Computed values

1. 4H-SiC (P6<sub>3</sub>mc), Si–vacancy complex (Si<sub>C</sub>–V<sub>C</sub>), 4H, q = +1, C1 defect symmetry: RPBE at r2SCAN's lattice interatomic distance d_Si–Si from the defect Si, averaged over 4 adjacent Si atoms 2.190 angstrom